compound	symmetry	functional	unscreened plasma frequency [eV]	square root of the mean-square Fermi velocity [×10⁵ m/s]	resistivity–mean free path product (ρλ) [×10⁻¹⁶ Ω m²]	lowest Drude plasma frequency [eV]	maximum plasma energy ħω_p [eV]	ρ0λ along the best axis [×10⁻¹⁶ Ω m²]
In4Pd6Ba	#187	r²SCAN	3.73	5.14	19.8	3.70	3.75	17.9
Zn3Ag	#194	r²SCAN	8.38	13.6	10.0	8.34	8.44	9.46
ZnRu2NiSc4	#166	r²SCAN	4.40	4.69	12.6	4.37	4.42	12.5
Zn4Au8Ca	#139	r²SCAN	6.11	9.77	13.5	6.04	6.25	12.9